Calculated properties

## wurtzite aluminum nitride (P6_3mc), Y_Al–V_N complex, charge 0, spin 1/2, about Cs symmetry, nucleus: Al with 3 N at 1.86 to 1.93 Å, 2.98 Å from the atom with the most spin, mean of 2 alike
DD-PBE0 on HSE06 geometries results
remark: the sign means little, as η is near 1
²⁷Al quadrupolar coupling constant: -5.78 MHz